First-principles data

compound  space group  theory  remark  energy of mixing from Cd3Zn3Se2Te4 and Cd3Zn3O2Te4 in the Cm structure [meV/atom]
Cd3Zn3SeOTe4  Cm  r2SCAN+D3(BJ)  doubtful: it includes the strain energy of another functional's geometry  35.31